Computed values

Calculations on Al₃N₂As [Cmc2₁, No. 36] (biaxial ε∥ = +1.5%, (001) plane) with HSE06 yield a longest center-to-vertex distance in the N coordination polyhedron of 1.979 Å and a relative change in the (001) interplanar spacing of -0.909 %.